Simulation summary

Calculations on the aqueous-phase conversion of [Ru(NO3)(H2O)5]⁺ to [Ru(NO3)(OH)(H2O)4] with release of H⁺ (ligand, in any protonation state: nitrate) with ωB97M-V/SMD//B3LYP-D4 with 12 explicit outer waters plus a DLPNO-CCSD(T) correction found without them (remark: the same calculation in ωB97M-V/SMD missed its lab check; the method's mean absolute error on like measurements is 1.9 log units) yield a −log₁₀ K_a (T = 25 °C) of 9.9. With ωB97M-V/C-PCM//B3LYP-D4 with no outer waters and a literature proton hydration energy, we obtain for [Pb(C3H4N2)(H2O)3]2+ = [Pb(C3H4N2)(OH)(H2O)2]+ + H+ (aqueous) (ligand, in any protonation state: imidazole) (remark: the same calculation in ωB97M-V/SMD missed its lab check) a −log₁₀ K_a (T = 25 °C) of 1.0. With r2SCAN-D4/SMD//B3LYP-D4 with no outer waters and a literature proton hydration energy, we obtain for the reaction [Ba(H2O)9]²⁺ ⇌ [Ba(OH)(H2O)7]⁺ + H2O + H⁺ in aqueous solution (remark: the same calculation in ωB97M-V/SMD missed its lab check; the method's mean absolute error on like measurements is 4.0 log units) a −log₁₀ K_a (T = 25 °C) of 15.4. With PBE0-D3(BJ)/SMD//B3LYP-D4 with no outer waters and a literature proton hydration energy, we obtain for the aqueous equilibrium NH3OH⁺ ⇌ NH2OH + H⁺ (ligand, in any protonation state: hydroxylamine) (remark: the same calculation in ωB97M-V/SMD missed its lab check; the method's mean absolute error on like measurements is 3.8 log units) a −log₁₀ K_a (T = 25 °C) of 2.8.